DFT results

| crystal | symmetry | theory | wavelength (dip in reflectance) [nm] | reflectance (dip in reflectance) [%] |
|---|---|---|---|---|
| LaIrGe | P2_13 | r²SCAN | 410 | 44 |